DFT results

Crystal, Case, Functional, Remark, Fermi-referenced Rh 3d5/2 XPS binding energy calibrated to a single measured peak [eV], Rh 3d5/2 binding energy shift relative to the substrate peak [eV]
adsorbate-free Rh (111) facet, "surface Rh atom (bonded to 9 Rh, and to O of the adsorbate; 0.1 Å above the adsorbate-free surface's top heavy atom; one of 6 alike) beside reacted O3 (split into O (on Rh) and O2 (on Rh)), coverage 1.01 per nm²", PBEsol ΔSCF on r2SCAN+rVV10 geometries, other products may be lower, 307.05, -0.17